Formula & Functional & Remark & Result \\
\hline
single palladium adatom at a close-packed step of Ir(100) & transition-state theory on RPBE with r²SCAN+rVV10's prefactor & the same calculation in r2SCAN+rVV10 missed its lab check on barriers & on-terrace surface-diffusion hopping rate per path at 25 °C 0.56 s⁻¹; on-terrace surface-diffusion hopping rate per path at 100 °C 200 s⁻¹; on-terrace surface-diffusion hopping rate per path at 250 °C 160000 s⁻¹; on-terrace surface-diffusion hopping rate per path at 400 °C 6.8e+06 s⁻¹ \\
single Fe adatom at a close-packed step of fcc Co(100) & transition-state theory on r²SCAN+rVV10 with RPBE's prefactor & this method missed its lab check on barriers & on-terrace surface-diffusion hopping rate per path at 25 °C 700 s⁻¹; on-terrace surface-diffusion hopping rate per path at 100 °C 61000 s⁻¹; on-terrace surface-diffusion hopping rate per path at 250 °C 9.9e+06 s⁻¹; on-terrace surface-diffusion hopping rate per path at 400 °C 1.7e+08 s⁻¹ \\
single magnesium adatom at a close-packed step of Nb(110) & transition-state theory on r²SCAN+rVV10 with PBEsol's prefactor & this method missed its lab check on barriers; the program warned about an electronic state; the slab's magnetism may be an artefact & on-terrace surface-diffusion hopping rate per path at 25 °C 6.4e+10 s⁻¹ \\
a single Pd adatom at an A step (with a square microfacet) of Hf(0001) & transition-state theory on r²SCAN+rVV10 with PBEsol's prefactor & this method missed its lab check on barriers; the slab's magnetism may be an artefact & on-terrace surface-diffusion hopping rate per path at 25 °C 1.5e+07 s⁻¹; on-terrace surface-diffusion hopping rate per path at 100 °C 1.6e+08 s⁻¹; on-terrace surface-diffusion hopping rate per path at 250 °C 2.6e+09 s⁻¹; on-terrace surface-diffusion hopping rate per path at 400 °C 1.2e+10 s⁻¹ \\
single Al adatom at a B-type step on Al(111) with Zn in every other edge site & transition-state theory on PBEsol with r²SCAN+rVV10's prefactor & the same calculation in r2SCAN+rVV10 missed its lab check on barriers; the adatom is metastable, as it's lower once it enters or rearranges the surface; the added element's arrangement is assumed; only a scale, as the barrier is under 3 kT & on-terrace surface-diffusion hopping rate per path at 250 °C 3e+11 s⁻¹; on-terrace surface-diffusion hopping rate per path at 400 °C 5.2e+11 s⁻¹ \\
single Al adatom at an A step (with a square microfacet) of Ti(0001) & transition-state theory on PBEsol & the same calculation in r2SCAN+rVV10 missed its lab check on barriers; only a scale, as the barrier is under 3 kT & on-terrace surface-diffusion hopping rate per path at 250 °C 3.3e+11 s⁻¹; on-terrace surface-diffusion hopping rate per path at 400 °C 5.9e+11 s⁻¹ \\
adsorbed Pd monomer at a type-B step (triangular microfacet) on Au(111) & transition-state theory on r²SCAN+rVV10 & this method missed its lab check on barriers & on-terrace surface-diffusion hopping rate per path at 25 °C 1.1e+11 s⁻¹ \\
adsorbed Ru monomer at a type-B step (triangular microfacet) on Pd(111) & transition-state theory on r²SCAN+rVV10 with PBEsol's prefactor & this method missed its lab check on barriers; the adatom is metastable, as it's lower once it enters or rearranges the surface; the slab's magnetism may be an artefact; only a scale, as the barrier is under 3 kT & on-terrace surface-diffusion hopping rate per path at 250 °C 2.5e+11 s⁻¹; on-terrace surface-diffusion hopping rate per path at 400 °C 4.1e+11 s⁻¹ \\